Hf2Ti2P5 (space group C2/m) by MS-B86bl => ΔEf -0.96 eV/atom
NaSnF2Br (space group P21/m) by PET-MAD-S 1.6 (machine-learned potential) => ΔEf -2.23 eV/atom
YHOS (space group P21/m) by MS-PBEl => ΔEf -2.06 eV/atom
Ba2ZnAsSb (space group P21/m) by MACE-MPA-0 (machine-learned potential) => ΔEf -0.89 eV/atom
CaHf2Ir2 (space group I4/mmm) by PBEsol => ΔEf -0.69 eV/atom
Ta4TiWMo10 (space group Cmmm) by PET-OMat-S (machine-learned potential) => ΔEf -0.14 eV/atom
BaMgAu2 (space group R-3m) by PBEsol => ΔEf -0.64 eV/atom
Ta2Pd (space group P4/nmm) by MS1 (remark: doubtful: it includes the strain energy of another functional's geometry) => ΔEf -0.28 eV/atom
CaY4Pt5 (space group P4/mmm) by SOGGA (remark: doubtful: it includes the strain energy of another functional's geometry) => ΔEf -1.03 eV/atom
InGaP2 (space group Cm) by vdW-DF-C09 (remark: doubtful: it includes the strain energy of another functional's geometry) => ΔEf -0.25 eV/atom
Sc4P3S (space group Cmmm) by PBEsol => ΔEf -1.73 eV/atom
Fe2Rh4Pt3 (space group C2/m) by PBEsol (remark: not the ground state) => ΔEf -0.07 eV/atom
InGa2TeSe2 (space group Cm), two-dimensional (2D) nanosheet, 1 layer by r²SCAN+D3(BJ)-ATM => ΔEf -0.52 eV/atom
Hf2NiAsP (space group P63/mmc) by r²SCAN+rVV10 (remark: doubtful: it includes the strain energy of another functional's geometry) => ΔEf -1.17 eV/atom
Hf3Zr3FeSn2 (space group P-62m) by PET-OMat-S (machine-learned potential) => ΔEf -0.35 eV/atom
Y4AlS6 (space group C2) by PBEsol => ΔEf -1.85 eV/atom